When an N atom (bonded to 3 C; one of 2 alike) of intact adsorbed 1,3-dimethylimidazol-2-ylidene on clean TiN(100) (0.86 nm⁻² coverage) is calculated with r2SCAN on r2SCAN+rVV10 geometries (remark: the hole is probably overscreened in this small cell), the Bader charge of N (with the core hole, counting its charge) is -1.23 e and the adsorbate's gain of Bader electrons with the core hole (which overstates the charge transfer) is 0.88.
We ran HSE06-D3//r2SCAN+rVV10 on the TiF₄/monoclinic ZrO₂(1̄11) adsorption system, bare surface (molecularly adsorbed at 0.75 per nm²) (remark: not checked against measurements) and found that its adsorption energy (negative if bound) is -2.94 eV.